Computed values

Formula & Space group & Case & Functional & Result \\
\hline
trigonal VSn2S6 & No. 164 & at 1 GPa & rev-vdW-DF2 & volume 20.5 Å³ per atom \\
orthorhombic HfTi3O8 & No. 71 & +1.5% biaxial strain in the (001) plane & PBEsol & volume 11.1 Å³ per atom \\
VSnS4 & P-3m1 & -1% uniaxial strain along [1-100] & PBE+D3(BJ) & volume 19.5 Å³ per atom \\
monoclinic SnZn2CdO4 & No. 6 & - & PBEsol & density 6.443 g/cm³; mean distance to the nearest neighbour 2.025 Å; lattice constant a 5.359 Å; lattice constant b 3.337 Å; lattice constant c 6.195 Å; β of the conventional cell 97.84 ° \\
orthorhombic SrCaZr2O6 & No. 25 & - & MACE-MPA-0 (machine-learned potential) & lowest optical phonon at the zone centre (negative if imaginary) 80.78 cm⁻¹ \\
hexagonal Sc2GaAlO6 & No. 187 & +2.4% uniaxial strain along [11-20] & MACE-MPA-0 (machine-learned potential) & energy relative to the unstrained cell 3.726 meV/atom; uniaxial stress, positive in tension 4.428 GPa \\
rhombohedral Hg5SeTe4 & No. 160 & - & PET-OMAD-S (machine-learned potential) & volume 33.5 Å³ per atom \\
orthorhombic Hf3ZrTiN5 & No. 44 & - & PBE & longest distance from Ti to its first shell of neighbours 2.251 Å \\